Relaxed structures from a DFT study of an In vacancy near the interface of Al2O3 on cation-terminated In0.5Ga0.5As(001)

They can include metastable forms and reference structures, such as a clean host or a free molecule. Learned potentials proposed many of the starting structures, and made any amorphous part.

A periodic cell (Al58As48Ga28H2In27O98, charge +1), relaxed in r2SCAN:
261
Lattice="11.849 0 0 0 11.7451 0 0.4268 0.5867 31.418" pbc="T T T"
In 0.484 0.025 0.03
In 6.572 5.62 0.003
Ga 9.194 3.23 0.13
O 7.884 10.632 0.134
Ga 2.861 3.287 0.214
In 11.301 6.625 0.331
In 6.191 0.169 0.427
Ga 2.864 9.149 0.831
Ga 8.999 9.342 0.857
As 4.432 4.767 1.55
As 2.359 1.163 1.641
As 7.718 1.864 1.668
As 7.537 7.517 1.729
As 10.413 4.658 1.783
As 1.558 7.426 1.82
As 4.175 10.963 1.841
As 10.59 10.836 1.914
In 5.98 3.288 3.083
Ga 8.935 6.07 3.205
Ga 9.141 0.524 3.289
Ga 3.01 5.992 3.26
In 6.012 9.027 3.288
In 0.127 9.109 3.289
Ga 3.007 0.377 3.801
As 1.565 4.343 4.403
As 10.544 2.112 4.51
As 7.677 10.632 4.58
As 7.561 4.66 4.698
As 4.293 7.642 4.667
As 10.327 7.586 4.662
As 4.553 1.895 4.842
As 1.618 10.516 4.926
In 0.191 5.992 5.951
In 11.811 0.462 6.119
Ga 9.036 3.188 6.105
In 5.99 6.199 6.117
Ga 8.98 9.105 6.102
In 6.104 0.26 6.193
Ga 3.003 3.325 6.162
Ga 3.042 9.059 6.294
As 1.687 1.788 7.614
As 7.654 1.773 7.643
As 10.351 4.726 7.566
As 4.394 4.753 7.621
As 1.63 7.542 7.597
As 7.598 7.668 7.587
As 4.436 10.583 7.646
As 10.309 10.612 7.58
Ga 8.999 6.187 9.038
In 11.912 9.098 9.027
Ga 3.042 0.311 9.097
Ga 8.986 0.289 9.12
In 6.015 3.246 9.069
In 11.922 3.255 9.079
Ga 3.034 6.168 9.114
In 6.022 9.098 9.127
As 4.402 1.797 10.545
As 7.62 4.743 10.52
As 10.333 7.644 10.543
As 1.644 10.575 10.515
As 10.349 1.771 10.57
As 1.651 4.735 10.564
As 4.404 7.62 10.568
As 7.61 10.579 10.577
In 6.042 0.351 12.03
Ga 3.025 3.267 12.005
Ga 8.985 3.275 12.008
Ga 2.992 9.082 11.977
Ga 8.966 9.076 12.037
In 11.934 0.287 12.064
In 6.051 6.177 12.068
In 11.927 6.196 12.08
As 4.38 10.557 13.346
As 1.647 1.854 13.477
As 7.623 1.86 13.484
As 4.408 4.7 13.48
As 10.347 4.694 13.539
As 1.657 7.686 13.549
As 10.312 10.528 13.493
As 7.647 7.627 13.568
Ga 3.067 0.313 14.762
Ga 8.986 0.333 14.897
Ga 3.051 6.16 14.945
In 5.982 9.185 14.89
In 5.969 3.24 15.019
In 11.925 3.259 15.106
Ga 9.014 6.109 15.085
In 11.8 9.031 15.08
As 1.605 10.737 16.209
As 4.505 1.505 16.327
As 7.454 10.803 16.302
As 4.501 7.606 16.373
As 10.369 1.621 16.492
As 7.643 4.58 16.534
As 1.77 4.739 16.489
As 10.384 7.474 16.688
Ga 2.904 9.091 17.412
Ga 8.758 9.148 17.503
Ga 3.076 2.932 17.639
In 6.412 6.48 17.808
In 0.426 0.51 18.03
Ga 8.882 2.845 18.019
O 1.532 8.038 18.145
In 6.094 0.42 18.306
In 0.53 6.211 18.343
O 7.381 8.198 18.39
O 1.627 2.146 18.581
O 7.87 1.512 18.928
O 4.351 3.352 18.938
H 9.65 3.743 19.022
O 2.831 10.051 19.087
O 8.762 10.198 19.117
O 3.378 6.037 19.508
O 4.344 0.724 19.59
Al 1.375 9.015 19.592
O 5.751 10.283 19.675
O 0.753 4.632 19.773
Al 4.593 4.856 19.791
O 6.082 5.853 19.79
Al 7.243 9.323 19.774
O 11.521 9.35 19.833
O 11.683 11.778 19.953
Al 1.175 2.963 20.081
Al 10.213 10.656 20.132
Al 4.061 10.81 20.151
O 11.816 6.963 20.463
Al 4.403 2.263 20.582
Al 8.044 1.485 20.756
O 11.488 2.511 20.821
O 6.303 2.215 20.894
O 2.292 8.332 20.942
Al 3.123 6.824 21.002
O 9.605 0.498 21.118
O 2.629 2.936 21.09
O 7.22 8.224 21.198
Al 0.487 5.52 21.261
Al 11.032 8.347 21.334
O 4.78 4.035 21.372
Al 6.228 6.725 21.368
O 9.611 9.54 21.4
O 8.597 3.106 21.503
Al 11.452 0.857 21.644
O 3.221 10.624 21.797
Al 6.742 3.696 21.913
O 7.375 11.932 21.919
Al 10.324 3.294 21.952
O 2.153 5.667 21.995
O 4.579 6.931 21.986
O 4.337 1.199 22.166
O 10.988 4.916 22.239
O 1.281 0.929 22.386
Al 3.097 4.083 22.443
O 6.957 5.446 22.36
O 9.931 7.396 22.472
Al 8.527 8.556 22.497
O 0.367 9.053 22.516
Al 2.185 9.251 22.471
Al 6.016 1.09 22.616
Al 9.009 11.5 22.816
Al 2.904 12.109 22.818
O 10.892 11.439 23.027
O 11.042 2.317 23.251
O 6.549 2.699 23.361
Al 10.305 6.034 23.5
O 1.635 3.747 23.612
O 2.909 8.092 23.629
O 4.191 4.743 23.702
O 8.583 9.966 23.669
Al 1.077 2.058 23.799
Al 3.837 6.552 23.815
O 7.643 7.684 23.833
Al 11.833 10.218 23.819
O 8.865 1.176 23.956
Al 7.29 5.988 24.055
O 1.82 10.326 24.066
O 8.975 5.172 24.243
O 6.2 0.461 24.376
O 2.831 1.284 24.357
O 11.783 6.35 24.45
Al 7.357 1.783 24.612
Al 1.215 5.101 24.744
O 5.323 6.801 24.729
Al 10.345 1.682 24.909
Al 8.208 8.934 25.097
Al 2.428 8.972 25.094
O 12.122 1.444 25.237
Al 5.068 4.624 25.249
O 11.046 9.541 25.235
O 6.828 4.773 25.257
O 2.666 5.933 25.263
O 6.385 9.534 25.388
O 9.506 7.55 25.565
Al 8.572 4.138 25.719
Al 11.432 7.753 25.715
O 10.276 3.359 25.802
Al 6.107 11.214 25.845
Al 3.722 1.439 25.886
Al 5.427 8.149 25.891
O 4.659 3.001 25.971
O 7.862 2.515 26.083
O 1.273 8.29 26.205
O 3.757 8.737 26.208
O 9.779 0.491 26.273
O 1.07 4.293 26.325
O 4.597 11.775 26.535
O 8.616 9.694 26.694
Al 10.314 10.498 26.694
Al 0.76 1.039 26.848
O 4.562 5.333 26.915
Al 2.647 5.085 27.041
O 2.421 1.463 27.125
Al 11.457 3.671 27.123
O 11.169 6.54 27.073
Al 9.404 6.64 27.07
O 6.595 7.464 27.085
O 12.12 11.162 27.056
O 6.973 12.035 27.2
O 8.753 5.03 27.269
Al 8.488 1.258 27.366
Al 2.628 8.07 27.583
Al 4.887 3.633 27.746
O 11.583 2.067 27.883
O 1.945 6.437 28.001
Al 7.646 8.833 28.029
Al 5.629 6.31 28.127
O 3.132 3.78 28.226
O 10.838 9.438 28.204
Al 5.438 12.059 28.349
O 4.194 7.544 28.407
O 6.063 9.71 28.441
O 4.939 2.051 28.464
O 6.303 4.584 28.483
Al 12.134 6.206 28.483
O 8.878 7.462 28.471
O 8.87 2.65 28.55
O 1.981 9.494 28.641
Al 12.23 10.4 28.614
Al 8.053 4.199 28.732
O 11.837 4.483 28.744
Al 3.113 1.905 28.756
O 9.246 12.037 28.817
Al 10.547 1.437 29.23
O 3.735 11.857 29.15
Al 5.218 8.547 29.433
Al 9.999 8.482 29.458
O 8.436 9.496 29.526
O 6.21 7.096 29.745
O 11.435 7.189 29.704
Al 3.041 10.414 29.726
O 11.737 11.762 29.701
Al 8.086 11.154 29.787
O 6.534 12.023 29.833
O 1.77 2.061 29.941
Al 0.709 3.485 30.073
O 8.367 4.755 30.436
O 10.934 2.673 30.594
H 4.294 3.29 30.597
O 4.209 9.363 30.597
O 1.603 4.463 31.22
O 10.455 8.867 31.178
O 2.049 10.626 31.161

A periodic cell (Al58As48Ga28H2In27O98, charge +2, net moment 1 μB), relaxed in r2SCAN:
261
Lattice="11.849 0 0 0 11.7451 0 0.4268 0.5867 31.418" pbc="T T T"
In 0.377 0.123 0.057
In 6.55 5.463 0.087
In 0.03 6.367 0.145
O 7.427 10.282 0.113
Ga 9.077 2.951 0.274
Ga 2.491 3.411 0.416
Ga 8.807 9 0.408
In 5.933 11.732 0.373
Ga 2.868 9.176 0.877
As 4.303 4.779 1.539
As 7.421 1.715 1.606
As 10.297 10.661 1.588
As 7.636 7.247 1.732
As 1.468 1.769 1.945
As 1.558 7.445 1.927
As 4.346 10.618 2.07
As 10.427 3.919 2.398
Ga 8.891 0.305 3.035
In 5.798 3.235 3.066
In 11.71 9.13 3.138
In 6.049 8.866 3.176
Ga 8.967 5.884 3.327
Ga 3.062 6.009 3.306
Ga 2.897 0.373 3.391
As 10.154 2.085 4.271
As 1.542 4.415 4.421
As 7.604 10.513 4.543
As 4.38 1.775 4.72
As 7.36 4.644 4.685
As 10.272 7.544 4.657
As 4.299 7.642 4.692
As 1.524 10.528 4.66
In 11.846 0.526 5.897
In 0.119 6.024 5.986
In 5.996 0.206 6.069
Ga 8.819 3.236 6.056
Ga 2.969 3.259 6.101
Ga 8.942 9.093 6.086
In 5.905 6.21 6.185
Ga 2.921 9.114 6.151
As 10.293 10.696 7.434
As 7.553 1.72 7.55
As 10.259 4.683 7.501
As 1.591 7.579 7.548
As 1.603 1.797 7.551
As 4.315 4.704 7.599
As 7.559 7.676 7.584
As 4.341 10.567 7.565
In 11.846 9.153 8.946
Ga 2.97 0.302 9.026
Ga 8.934 0.287 9.035
In 5.97 3.226 9.031
In 11.839 3.244 9.042
Ga 8.946 6.173 9.011
Ga 2.969 6.167 9.065
In 5.931 9.112 9.076
As 10.287 1.746 10.527
As 4.348 1.774 10.49
As 1.589 4.725 10.513
As 7.575 4.722 10.488
As 4.359 7.6 10.529
As 10.301 7.654 10.475
As 1.601 10.569 10.474
As 7.565 10.575 10.508
Ga 2.952 9.076 11.938
In 6 0.348 11.985
In 11.891 0.281 12.03
Ga 2.98 3.263 11.957
Ga 8.943 3.261 11.979
In 6.005 6.17 12.036
In 11.884 6.206 12.037
Ga 8.917 9.076 11.98
As 4.354 10.544 13.316
As 1.618 1.845 13.441
As 4.37 4.684 13.447
As 7.586 1.845 13.458
As 10.316 4.689 13.503
As 7.616 7.621 13.53
As 1.625 7.68 13.519
As 10.273 10.514 13.457
Ga 3.042 0.308 14.739
Ga 8.961 0.327 14.876
Ga 3.024 6.157 14.92
In 5.957 9.182 14.872
In 5.935 3.235 14.995
In 11.904 3.263 15.078
Ga 8.981 6.103 15.056
In 11.772 9.035 15.054
As 1.581 10.736 16.198
As 4.487 1.494 16.316
As 7.443 10.791 16.298
As 4.476 7.604 16.359
As 10.353 1.619 16.47
As 7.612 4.577 16.516
As 1.754 4.736 16.475
As 10.359 7.471 16.668
Ga 2.879 9.091 17.41
Ga 8.745 9.146 17.517
Ga 3.078 2.937 17.635
In 6.397 6.49 17.802
In 0.418 0.527 18.024
Ga 8.868 2.844 18.002
O 1.514 8.034 18.159
In 6.092 0.418 18.303
In 0.493 6.217 18.32
O 7.369 8.199 18.41
O 1.631 2.156 18.585
O 7.87 1.51 18.933
O 4.358 3.356 18.939
H 9.639 3.746 19
O 2.819 10.05 19.089
O 8.767 10.183 19.145
O 3.426 6.057 19.511
O 4.349 0.728 19.597
Al 1.367 9.006 19.609
O 5.746 10.281 19.69
O 0.774 4.658 19.769
Al 4.623 4.859 19.788
O 6.116 5.853 19.799
Al 7.239 9.325 19.795
O 11.517 9.363 19.871
O 11.682 11.793 19.952
Al 1.19 2.986 20.082
Al 4.055 10.812 20.149
Al 10.216 10.668 20.15
O 11.825 6.991 20.489
Al 4.407 2.268 20.584
Al 8.059 1.485 20.762
O 11.506 2.53 20.827
O 6.316 2.206 20.912
Al 3.159 6.841 21
O 2.311 8.341 20.956
O 9.621 0.513 21.136
O 2.644 2.963 21.096
O 7.242 8.237 21.234
Al 0.52 5.544 21.258
O 4.813 4.044 21.374
Al 6.26 6.728 21.372
Al 11.039 8.37 21.369
O 8.611 3.114 21.507
O 9.619 9.59 21.467
Al 11.464 0.873 21.645
O 3.228 10.644 21.804
Al 6.759 3.703 21.915
O 7.392 11.929 21.936
Al 10.341 3.308 21.954
O 2.187 5.688 21.998
O 4.613 6.959 22.001
O 4.341 1.221 22.18
O 11.022 4.928 22.239
O 1.289 0.947 22.396
Al 3.13 4.105 22.45
O 7.001 5.456 22.372
O 9.933 7.415 22.503
O 0.389 9.07 22.545
Al 2.206 9.269 22.478
Al 6.027 1.107 22.603
Al 8.531 8.579 22.551
Al 9.027 11.483 22.826
Al 2.911 12.129 22.833
O 10.91 11.462 23.058
O 11.049 2.329 23.26
O 6.575 2.711 23.369
Al 10.361 6.044 23.497
O 1.657 3.77 23.622
O 2.944 8.125 23.648
O 4.236 4.787 23.694
O 8.595 9.974 23.743
Al 1.075 2.083 23.801
Al 3.881 6.593 23.794
Al 11.865 10.247 23.836
O 7.65 7.697 23.899
O 8.873 1.157 23.98
Al 7.406 5.976 24.047
O 1.854 10.364 24.078
O 9.05 5.171 24.268
O 6.184 0.476 24.375
O 2.829 1.335 24.367
O 11.837 6.394 24.432
Al 7.367 1.781 24.613
Al 1.245 5.125 24.741
O 5.311 6.809 24.811
Al 10.353 1.654 24.912
Al 2.478 9.017 25.107
Al 8.241 8.942 25.179
O 12.132 1.459 25.253
Al 5.108 4.757 25.259
O 6.882 4.81 25.273
O 2.714 5.931 25.266
O 11.082 9.555 25.254
O 6.417 9.569 25.503
O 9.536 7.559 25.61
Al 8.589 4.113 25.74
Al 11.492 7.788 25.713
O 10.274 3.326 25.791
Al 6.051 11.261 25.843
Al 3.688 1.568 25.894
O 4.635 3.131 26.002
Al 5.479 8.154 25.964
O 7.852 2.496 26.105
O 1.335 8.336 26.229
O 3.815 8.815 26.226
O 1.073 4.347 26.341
O 9.786 12.204 26.314
O 4.567 11.901 26.559
Al 10.378 10.479 26.741
O 8.704 9.651 26.819
Al 0.762 1.06 26.87
Al 2.721 5.147 26.991
O 4.638 5.444 26.976
O 11.255 6.538 27.02
Al 11.459 3.631 27.091
Al 9.5 6.586 27.074
O 12.163 11.169 27.067
O 2.397 1.591 27.152
O 6.706 7.515 27.179
O 6.912 12.035 27.212
O 8.823 4.989 27.303
Al 8.459 1.193 27.388
Al 2.717 8.167 27.623
Al 4.908 3.76 27.77
O 11.545 2.046 27.901
O 2.093 6.495 27.978
O 3.137 3.904 28.237
Al 5.716 6.365 28.202
Al 7.912 8.696 28.163
O 10.99 9.359 28.229
Al 5.374 0.552 28.324
Al 0.434 6.136 28.344
O 4.345 7.737 28.424
O 4.898 2.222 28.537
O 6.381 4.624 28.522
O 8.894 2.585 28.565
O 9.071 7.365 28.555
Al 0.45 10.426 28.628
O 11.767 4.483 28.681
O 2.062 9.57 28.707
Al 3.052 2.085 28.793
Al 8.121 4.161 28.783
O 6.581 9.657 28.907
O 9.109 11.936 28.871
O 3.697 11.998 29.15
Al 10.435 1.378 29.209
Al 10.309 8.308 29.528
O 11.745 7.124 29.62
Al 5.361 8.579 29.596
Al 7.83 10.928 29.713
O 11.734 11.773 29.691
O 8.877 9.419 29.805
Al 3.086 10.544 29.79
O 6.439 12.111 29.76
O 6.227 7.04 29.859
O 1.696 2.235 29.989
Al 0.523 3.555 30.073
O 8.431 4.649 30.533
O 10.845 2.627 30.61
O 4.253 9.46 30.624
H 3.885 3.391 30.767
O 1.26 4.803 31.15
O 10.636 8.375 31.335
O 2.138 10.817 31.253

A periodic cell (Al58As48Ga28H2In27O98, charge +2, net moment 1 μB), relaxed in r2SCAN:
261
Lattice="11.849 0 0 0 11.7451 0 0.4268 0.5867 31.418" pbc="T T T"
Ga 9.184 3.077 0.077
O 7.956 10.631 0.069
In 11.461 6.571 0.271
In 6.245 0.11 0.409
Ga 2.94 9.16 0.838
Ga 9.077 9.336 0.767
Ga 1.972 3.211 0.988
H 1.794 1.564 1.1
As 4.141 4.529 1.401
As 7.689 1.872 1.651
As 7.62 7.502 1.675
As 10.274 4.732 1.797
As 1.564 7.47 1.8
As 10.671 10.889 1.843
As 4.492 10.638 1.929
In 5.899 3.341 2.99
As 0.114 3.349 3.062
Ga 3.033 5.982 3.122
Ga 9.103 0.465 3.166
In 6.081 8.944 3.244
Ga 8.864 6.163 3.302
In 0.108 9.121 3.256
Ga 3.367 11.776 3.699
As 10.437 2.014 4.619
As 1.518 4.671 4.647
As 4.326 7.556 4.629
As 7.684 10.63 4.568
As 4.473 1.877 4.703
As 7.475 4.681 4.663
As 10.288 7.673 4.669
As 1.669 10.519 4.817
In 6.076 0.28 6.139
Ga 8.934 3.336 6.143
Ga 8.951 9.162 6.126
In 11.93 0.4 6.154
Ga 2.964 3.212 6.165
In 5.957 6.186 6.172
In 11.85 6.219 6.178
Ga 3.071 9.029 6.219
As 7.64 1.788 7.591
As 4.345 4.7 7.59
As 10.297 4.728 7.642
As 1.66 7.615 7.64
As 7.587 7.681 7.586
As 4.446 10.559 7.595
As 10.325 10.623 7.568
As 1.677 1.778 7.666
Ga 3.072 0.276 9.09
Ga 8.979 0.309 9.092
In 5.995 3.25 9.066
In 11.904 3.254 9.13
Ga 3.029 6.152 9.104
Ga 8.944 6.217 9.084
In 6.008 9.109 9.127
In 11.904 9.139 9.077
As 4.423 1.765 10.535
As 7.595 4.737 10.53
As 10.337 7.636 10.548
As 1.666 10.585 10.532
As 10.334 1.75 10.574
As 1.655 4.736 10.566
As 4.414 7.596 10.552
As 7.623 10.583 10.551
In 6.058 0.338 12.03
Ga 3.036 3.251 11.984
Ga 8.975 3.271 12.004
Ga 3.005 9.064 11.963
Ga 8.965 9.082 12.021
In 11.939 0.285 12.077
In 6.037 6.176 12.083
In 11.928 6.191 12.09
As 4.402 10.53 13.334
As 1.665 1.849 13.467
As 7.634 1.849 13.482
As 4.412 4.674 13.473
As 10.355 4.672 13.53
As 1.669 7.68 13.54
As 10.32 10.511 13.487
As 7.658 7.624 13.557
Ga 3.084 0.297 14.734
Ga 9.003 0.326 14.883
Ga 3.058 6.148 14.923
In 5.994 9.173 14.891
In 5.971 3.223 15.013
In 11.939 3.25 15.1
Ga 9.021 6.098 15.059
In 11.813 9.024 15.073
As 1.628 10.725 16.193
As 4.518 1.478 16.315
As 7.481 10.79 16.294
As 4.511 7.584 16.361
As 10.39 1.602 16.481
As 7.657 4.567 16.514
As 1.787 4.732 16.475
As 10.394 7.454 16.671
Ga 2.917 9.074 17.397
Ga 8.777 9.133 17.488
Ga 3.097 2.922 17.609
In 6.431 6.468 17.784
In 0.452 0.498 18.012
Ga 8.902 2.836 17.994
O 1.544 8.022 18.135
In 6.114 0.405 18.28
In 0.525 6.204 18.306
O 7.394 8.187 18.371
O 1.651 2.138 18.559
O 7.893 1.501 18.908
O 4.372 3.341 18.918
H 9.666 3.739 18.997
O 2.843 10.034 19.075
O 8.784 10.173 19.114
O 3.417 6.035 19.493
O 4.364 0.709 19.575
Al 1.39 8.995 19.584
O 0.785 4.634 19.749
O 5.765 10.266 19.661
Al 4.624 4.846 19.765
O 6.113 5.841 19.774
Al 7.256 9.31 19.754
O 11.535 9.338 19.827
O 11.708 11.765 19.938
Al 1.202 2.963 20.052
Al 10.236 10.646 20.116
Al 4.078 10.795 20.131
O 11.845 6.966 20.46
Al 4.421 2.252 20.553
Al 8.072 1.472 20.731
O 11.517 2.504 20.792
O 6.327 2.196 20.876
O 2.319 8.325 20.937
Al 3.16 6.822 20.982
O 9.634 0.492 21.105
O 2.652 2.934 21.071
Al 0.529 5.52 21.236
O 7.25 8.216 21.185
Al 6.259 6.716 21.346
Al 11.055 8.346 21.328
O 4.812 4.027 21.352
O 9.64 9.558 21.418
O 8.622 3.097 21.479
Al 11.478 0.851 21.618
O 3.248 10.617 21.79
Al 10.352 3.289 21.914
Al 6.764 3.686 21.881
O 7.4 11.916 21.899
O 2.192 5.666 21.984
O 4.613 6.933 21.981
O 4.358 1.202 22.146
O 11.029 4.907 22.213
O 6.994 5.434 22.335
O 1.306 0.919 22.367
Al 3.135 4.078 22.419
O 9.949 7.391 22.462
Al 8.544 8.552 22.488
O 0.393 9.051 22.51
Al 2.213 9.245 22.463
Al 6.04 1.086 22.576
Al 9.033 11.474 22.787
Al 2.933 12.109 22.793
O 10.915 11.446 23.037
O 11.07 2.31 23.218
O 6.574 2.694 23.335
Al 10.355 6.022 23.466
O 1.668 3.744 23.595
O 2.934 8.089 23.633
O 4.219 4.744 23.685
O 8.594 9.955 23.673
Al 1.102 2.058 23.765
Al 3.867 6.552 23.778
O 7.647 7.671 23.825
Al 11.861 10.217 23.806
O 8.881 1.159 23.928
Al 7.369 5.96 24.014
O 1.843 10.32 24.07
O 9.031 5.151 24.214
O 2.859 1.286 24.335
O 6.21 0.457 24.357
O 11.823 6.348 24.43
Al 7.377 1.772 24.576
Al 1.256 5.095 24.723
Al 10.377 1.642 24.848
O 5.313 6.774 24.76
Al 8.22 8.919 25.091
Al 2.455 8.971 25.096
O 12.154 1.44 25.21
Al 5.099 4.687 25.238
O 6.872 4.778 25.235
O 11.075 9.527 25.222
O 2.703 5.917 25.272
O 6.396 9.528 25.4
O 9.522 7.539 25.541
Al 8.604 4.109 25.676
Al 11.464 7.75 25.688
O 10.294 3.313 25.756
Al 6.113 11.216 25.825
Al 3.749 1.473 25.85
Al 5.443 8.137 25.896
O 4.681 3.037 25.976
O 7.875 2.494 26.061
O 1.304 8.292 26.219
O 3.781 8.752 26.224
O 9.813 12.207 26.234
O 1.098 4.286 26.307
O 4.624 11.821 26.539
O 8.644 9.666 26.7
Al 10.337 10.469 26.674
Al 0.798 1.021 26.809
O 4.602 5.347 26.942
Al 2.679 5.09 27.024
O 11.197 6.547 27.038
Al 9.433 6.617 27.034
O 12.153 11.146 27.034
O 2.447 1.489 27.103
Al 11.476 3.633 27.054
O 6.624 7.457 27.092
O 8.815 4.99 27.23
O 6.985 12.023 27.193
Al 8.514 1.217 27.305
Al 2.657 8.075 27.595
Al 4.927 3.656 27.739
O 11.632 2.049 27.869
O 1.974 6.431 28.006
Al 7.695 8.785 28.036
Al 5.668 6.31 28.138
O 3.161 3.798 28.24
O 10.883 9.4 28.193
Al 5.456 12.117 28.328
Al 12.153 6.179 28.43
O 4.223 7.558 28.418
O 4.967 2.102 28.523
O 8.936 2.588 28.514
O 6.372 4.577 28.481
O 8.921 7.414 28.459
O 6.158 9.686 28.505
Al 0.408 10.387 28.587
Al 3.13 1.942 28.722
Al 8.127 4.156 28.679
O 11.798 4.465 28.668
O 2.003 9.504 28.7
O 9.261 11.963 28.751
O 3.752 11.893 29.119
Al 10.53 1.395 29.152
Al 10.054 8.431 29.445
Al 5.253 8.538 29.452
O 8.508 9.438 29.549
O 11.449 7.104 29.696
Al 3.075 10.464 29.742
Al 8.082 11.096 29.721
O 11.774 11.755 29.668
O 6.228 7.071 29.763
O 6.553 12.02 29.817
O 1.82 2.142 29.962
Al 0.64 3.482 29.977
O 8.503 4.687 30.378
O 10.937 2.595 30.561
O 4.223 9.376 30.593
O 1.231 4.557 31.23
O 10.566 8.821 31.166
O 2.209 10.824 31.246
In 0.926 0.715 31.373
In 7.033 6.094 31.387
